DFT results

Within B2GP-PLYP-D3(BJ)//ωB97X-D3(BJ), the gas-phase dissociative ionization e⁻ + BCl(NMe2)2 → BCl(NMe2) + NMe2⁺ + 2 e⁻ (remark: not checked against measurements; a ground state's spin is unsure; the ion is taken intact, though it has a lower isomer) is found to have a thermodynamic threshold energy at 0 K of 13.52 eV. gas-phase dissociative attachment (e + CHF=CF → F + CHFC⁻) (parent molecule: 1,2-difluorovinyl radical) was studied in r²SCAN-D4//ωB97X-D3(BJ) (remark: not checked against measurements), where its thermodynamic threshold energy at 0 K equals 2.76 eV. Within r²SCAN with semicore states, an O atom (bonded to 1 Ga and 3 Zn at 1.87 to 2.13 Å) in amorphous In-Ga-Zn-O (In:Ga:Zn = 1:3:6) (defect-free, quenched sample 4) (remark: such values missed their lab check; a learned potential made the glass) is found to have a ¹⁷O quadrupolar coupling constant C_Q of 0.80 MHz. N on O's site next to Sn on Hf's site in monoclinic HfO2 (P21/c) (charge +4, at a 3-fold site of O, C1 symmetry) was studied in r2SCAN, where its average N–O bond length over 2 bonds to the defect N equals 1.364 Å and its net μ_spin equals 1 μB. Within scalar-relativistic r²SCAN, an isolated pair of neutral Ne and Ru atoms (lowest electronic state found, positive if the Ru end is positive) is found to have a dipole moment function μ(R) at R = 3 Å of -0.44 D. an isolated neutral Mn–Re atom pair (lowest electronic state found) was studied in scalar-relativistic r²SCAN, where its energy of the highest occupied orbital at an internuclear distance of 1.3 Å equals -3.57 eV, its energy of the highest occupied orbital at an internuclear distance of 1.4 Å equals -3.55 eV, its energy of the highest occupied orbital at an internuclear distance of 1.5 Å equals -3.57 eV, its energy of the highest occupied orbital at an internuclear distance of 1.6 Å equals -3.66 eV, its energy of the highest occupied orbital at an internuclear distance of 1.8 Å equals -4.02 eV and its energy of the highest occupied orbital at an internuclear distance of 2 Å equals -4.04 eV. Within r²SCAN+SOC + Boltzmann transport with a constant mean free path, hexagonal Mg₃In (P6₃/mmc, #194) (r2SCAN structure) (remark: the same calculation in r2SCAN missed its lab check; the mean Hall coefficient's sign depends on the scattering that is assumed) is found to have an ordinary low-field Hall coefficient RH for B ∥ a at 295 K (negative for electrons) of -1.17 ×10⁻¹⁰ m³/C, a weak-field ordinary Hall constant at 295 K for a c-axis field (positive if hole-like) of -2.44 ×10⁻¹⁰ m³/C and an ordinary RH at 295 K (low-field limit, directional average, negative if electron-like) of -1.59 ×10⁻¹⁰ m³/C. Within RPBE//rev-vdW-DF2, H2 adsorbed on Al-terminated θ-CuAl2(001) precovered with 2.7 (Cp) per nm² (1.83 nm² cell) (remark: the same calculation in rev-vdW-DF2 missed its lab check on clean surfaces; the clean surface's cell may differ in width) is found to have a ΔE_ads relative to the clean surface (positive = weaker adsorption) of 0.04 eV. Within RPBE ΔSCF on r²SCAN+rVV10 geometries, a surface Ru atom (bonded to 9 Ru, and to C of the adsorbate; level with the adsorbate-free surface's top heavy atom) beside intact adsorbed CF3 on bare Ru(0001) (coverage 0.99 per nm²) (remark: its lab check passed, but had no case like this) is found to have a Ru 3d5/2 BE (vs. EF, one-point calibration to experiment) of 279.76 eV and a Ru 3d5/2 BE shift from the substrate signal of -0.24 eV. Within HSE06 on r²SCAN geometries, an In atom (bonded to 6 O; 2.86 Å from the defect) at interstitial H (charge -1; as a hydroxyl; nearest metals Zn at 2.5 Å, Ga at 2.6 Å, Zn at 2.6 Å, Ga at 2.8 Å and In at 2.8 Å) in InGaZnO₄ quenched into the amorphous state at 270 K ps⁻¹ (remark: such values missed their lab check, which had only other elements; a learned potential made the glass; it may ionize in a larger cell; metals trap two of the electrons, and in HSE06 such forms are almost never as stable as charge +1; the sign means little, as η is near 1) is found to have an indium-115 quadrupolar coupling C_Q of -172 MHz. the gas-phase reaction N(CH3)3 → N(CH3)2 + CH3 was studied in RPBE//PBE0-D3(BJ), where its reaction enthalpy at 298 K equals 278.9 kJ mol⁻¹. Within PBEsol, polar orthorhombic (Pca21) HfO2 with Lu on 6.25% of the cation sites and Ta on 6.25% of the cation sites (stress-free, one quasi-random Hf28Lu2Ta2O64 cell, uniform polarization reversal with oxygen crossing the cation planes, through Pbcm) (remark: not checked against measurements) is found to have an activation barrier for ferroelectric switching of 165.1 meV per formula unit, a ΔE(reversed − initial), same dopant site occupancy of 0.1 meV per formula unit and a spontaneous polarisation along c, taken as half the switched charge of 67.7 μC cm⁻². Within HSE06, Zn-substituted m-phase ZrO₂ (P21/c) with a Zn cation fraction of 6.25% and a compensating O-vacancy fraction of 3.12% (stress-free, one quasi-random Zr30Zn2O62 cell) (remark: not checked against measurements) is found to have a shortest pseudocubic lattice parameter of 5.158 Å, an intermediate pseudo-cubic cell parameter of 5.181 Å and a longest pseudocubic lattice parameter of 5.321 Å. Within transition-state theory on optB88-vdW//r²SCAN+rVV10, the reaction O-H* + MoOF4 → O-MoF4(OH)* on amorphous MoO3 with 4.1 OH per nm² (a model of molybdenum's native oxide) (1.46 nm² cell, gas at 10 Pa) (remark: r2SCAN+rVV10 missed its lab check on sticking probabilities; an upper limit; from a constrained structure, not a true saddle; one patch of a glass that a learned potential made; the product can fall back, so it assumes a further step that takes 1 s; with estimated vibrations) is found to have a log10 of the net rate per site in s⁻¹ at 150 °C, ignoring competing reactions of -11.3, a log10 of the net rate per site in s⁻¹ at 250 °C, ignoring competing reactions of -11.7, a log10 of the net rate per site in s⁻¹ at 350 °C, ignoring competing reactions of -11.9 and a log10 of the net rate per site in s⁻¹ at 450 °C, ignoring competing reactions of -12.0. hexagonal LiIr (P6̄m2, #187) (r2SCAN structure) was studied in HSE06, where its ballistic conductance per unit area across the (0001) plane equals 0.0629 ×10¹⁵ S/m², its ballistic conductance per unit area across the (101̄0) plane equals 1.14 ×10¹⁵ S/m², its ballistic conductance per unit area across the (112̄0) plane equals 1.20 ×10¹⁵ S/m² and its ballistic conductance per unit area across the (101̄1) plane equals 1.01 ×10¹⁵ S/m². A surface O atom (bonded to 3 Ti; accepting an H bond from N; 0.1 Å below the adsorbate-free surface's top heavy atom) beside reacted trimethyl(pyrrolidino)silane (turned into C7H18NSi (with H from the slab, with no bond to the surface)) on TiN(111), with a full layer of O in the places of the next N, and H on one O in three (coverage 1.08 per nm²) was studied in RPBE ΔSCF on r²SCAN+rVV10 geometries (remark: its lab check passed, but had no case like this; an idealized termination; other products may be lower; the hole is probably overscreened in this small cell), where its O 1s BE (vs. EF, one-point calibration to experiment) equals 530.32 eV. AlH₃Br* → AlH₃* + Br* on the Al-terminated Al₃Ta(110) surface was studied in r²SCAN+rVV10//rev-vdW-DF2 (remark: this method puts whole depositions too far uphill), where its reaction energy with each species adsorbed separately equals -0.05 eV. Within optB88-vdW//rev-vdW-DF2, the reaction Ti(N(CH3)2)3(Cp)* + H* → Ti(N(CH3)2)2(Cp)* + HN(CH3)2* on Si-terminated C54-TiSi2(111) (remark: this method puts whole depositions too far uphill) is found to have a reaction energy with each species adsorbed separately of -0.68 eV. An O atom (bonded to 1 In and 3 Zn; 2.96 Å from the defect) at an O vacancy holding one H (charge -1; as H on metal; the missing O was bonded to 2 In and 2 Zn; nearest metals Zn at 1.8 Å, In at 2.0 Å, Zn at 2.3 Å, In at 2.7 Å and In at 3.7 Å) in amorphous In-Ga-Zn oxide (In:Ga:Zn = 5:1:6) was studied in LAK on r²SCAN geometries (remark: such values missed their lab check; a learned potential made the glass; it may ionize in a larger cell; metals trap two of the electrons, and in HSE06 such forms are almost never as stable as charge +1; the sign means little, as η is near 1), where its ¹⁷O quadrupolar coupling constant C_Q equals -2.18 MHz. Within ωB97M-V//ωB97X-D3(BJ), dissociative ionization of gaseous Nb(O)H₂ into NbH₂ + O⁺ + 2 e⁻ by electron impact (remark: not checked against measurements) is found to have a thermodynamic threshold energy at 0 K of 21.44 eV. Within rev-vdW-DF2, SiHCl2 adsorbed on Si-terminated tetragonal MoSi2(112) precovered with 12.1 O per nm² (1.24 nm² cell) (remark: this method missed its lab check on clean surfaces; the surface itself rearranges; the layer has a lower arrangement that the search missed; may include a further rebuilding of the surface) is found to have a ΔEf (vs. HCl(g), SiH₄(g), H₂(g)) of -1.90 eV. A C atom (bonded to 2 C and O, and to Si of the surface) of intact adsorbed acetylacetone (enol) on clean NiSi(010) (Pnma setting, b the shortest axis) (coverage 0.89 per nm²) was studied in PBEsol ΔSCF on r²SCAN+rVV10 geometries (remark: not checked against measurements; the thin slab distorts; the surface is metastable, as it has a lower form), where its core-level C 1s binding-energy shift (relative to C bonded to O and 2 C in gaseous Hacac, 1.25, 1.43 and 1.50 Å from its heavy neighbours, after adding the adsorbate-free surface's work function) equals -1.95 eV. Rh on Si's site in diamond cubic Si (Fd-3m) (net spin 1 μB at charge 0 and 0 μB at charge -1) was studied in r2SCAN (remark: from an extrapolated curve; such barriers missed their lab check, and real ones can be far lower), where its classical barrier to hole trapping by the defect in charge state -1, from configuration-coordinate curves equals 0.60 eV. The initial uptake of MoCl5 after the inhibitor acetylacetone (enol) (100 Pa; a full layer wherever it stays) on bare Ru(0001) as against amorphous SiO₂ with 4.1 × 10¹⁴ OH/cm² (precursor at 10 Pa) was studied in transition-state theory on optB88-vdW//r²SCAN+rVV10 (no better than guessing on published processes) (remark: r2SCAN+rVV10 missed its lab check on sticking probabilities; first steps on ideal surfaces, not a film's selectivity; one patch of a glass that a learned potential made; the slab has a lower form; this approach missed its lab check on selectivity; uptake on Ru(0001) is rough; uptake on SiO2 may be too low), where its log10 of the uptake rate ratio of Ru(0001) to SiO₂ at 250 °C equals 0.0, its log10 of the uptake rate ratio of Ru(0001) to SiO₂ at 400 °C equals 0.4 and its log10 of the uptake rate ratio of Ru(0001) to SiO₂ at 550 °C equals 0.9.